Calculated properties

According to DFT-LDA, Ta10CoCu (C2/m) (remark: doubtful: it includes the strain energy of another functional's geometry) has a Ta₅Cu–Ta₅Co mixing energy (Cmmm endmembers as reference) of -0.774 meV/atom.